DFT results

Mg6Rh2Au (P-3m1); r²SCAN; Fermi-level DOS projected onto Rh 4d orbitals (per eV per Rh atom): 0.69; Fermi-level DOS projected onto Au 5d orbitals (per eV per Au atom): 0.068
C-type O7Si2Tm2; r²SCAN; rigidity modulus: 69.7 GPa; elastic modulus (E): 183 GPa; ν: 0.31; density ρ: 6.08 g/cc; bulk modulus of elasticity: 156 GPa; universal anisotropy factor AU: 1.2; vs lab value: density = 5.82 g/cm³ (type C (monoclinic), powder, 293 K, pycnometer)
tetragonal La4Pd4Sr (No. 87); r²SCAN; compression modulus: 42 GPa
orthorhombic Cd2Ga2Gd3MgPd (No. 38); r²SCAN; μ_Ga: -0.04 μ_B